PET-OMAD-S (machine-learned potential) gives monoclinic BeZnS₂ in Cm an arithmetic mean of the Voigt and Reuss shear moduli of 46.20 GPa, a VRH-averaged elastic modulus E of 117.1 GPa, a Poisson's ratio νH in the Hill approximation of 0.267, an aggregate compressional wave velocity VP of 6.461 km/s, a transverse acoustic velocity vT in polycrystalline form of 3.644 km/s and a Debye temperature (elastic) of 473.8 K.